Computed values

RPBE//r2SCAN+rVV10 predicts that the ligand transfer F* + Ga(CH3)3 → CH3* + GaF(CH3)2, which hands CH3 to a top Hf atom (originally bonded to 6 F) on amorphous HfF4 (1.39 nm² cell) (remark: not checked against measurements; one site of one small amorphous model) has a most strongly bound state energy found, relative to the isolated reactants of 0.41 eV and an E(separated products) − E(most strongly bound state found) of 0.43 eV.
rev-vdW-DF2//r2SCAN+rVV10 gives the ligand transfer F* + Sn(acac)2 → acac* + SnF(acac), which hands acac to a top Al atom (originally bonded to 5 F) on non-crystalline AlF3 (1.39 nm^2 surface supercell) (remark: not checked against measurements; one site of one small amorphous model) a most strongly bound state energy found, relative to the isolated reactants of -2.75 eV and an E(separated products) − E(most strongly bound state found) of 2.13 eV.